First-principles data

We ran r²SCAN on the (01-15) surface of Mg3MnNi8 (R3m) and found that its surface energy γ is 1.92 J m-2.
When ordered AlSb0.5P0.5 (112) (I-42d) is calculated with r²SCAN, the surface energy γ is 0.95 J m-2.
We ran r²SCAN+rVV10 on ordered In0.5Ga0.5Bi (211) (I-42d) and found that its surface energy γ is 0.52 J m-2.
When the (01-15) surface of YCo3 (R-3m) is calculated with r²SCAN (remark: perhaps lowered by a distortion), the surface energy γ is 1.72 J m-2.
We ran r²SCAN on V2CAs (10-10) (P63/mmc) and found that its surface energy γ is 1.60 J m-2.
When the (100) surface of La2Pd2Al (Immm) is calculated with r²SCAN, the surface energy γ is 0.98 J m-2.
When the (101) surface of CrMnB3 (Cmcm) is calculated with r²SCAN, the surface energy γ is 2.39 J m-2.
We ran r²SCAN on the (010) surface of orthorhombic MgSiN2 (Pna21) and found that its surface energy γ is 2.16 J m-2.
When the (110) surface of AgCuHgSiS4 (Pc) is calculated with r²SCAN+rVV10 (remark: may be polar), the surface energy γ is 0.42 J m-2.
When the (113) surface of YPd5As (P4/mmm) is calculated with r²SCAN, the surface energy γ is 1.36 J m-2.
When Ca5Ge2N6 (110) (C2/c) is calculated with r²SCAN, the surface energy γ is 1.05 J m-2.
We ran r²SCAN on LiMg6 (11-20) (R-3) and found that its surface energy γ is 0.71 J m-2.
We ran r²SCAN on ordered Mg0.8Zn0.2Se (110) (Cmc21) and found that its surface energy γ is 0.48 J m-2.
We ran r²SCAN+rVV10 on the (001) surface of Ag2CdSnTe4 (I-42m) and found that its surface energy γ is 0.30 J m-2.
We ran r²SCAN+rVV10 on NaIn2Ga (010) (Pnma) and found that its surface energy γ is 0.58 J m-2.
We ran r²SCAN on Mo3Si4 (001) (I4/mmm) and found that its surface energy γ is 2.36 J m-2.